DFT results

Pd4TiHf (Cmmm); WC (remark: doubtful: it includes the strain energy of another functional's geometry); mixing energy relative to TiPd2 and HfPd2 in the I4/mmm structure: 10.98 meV/atom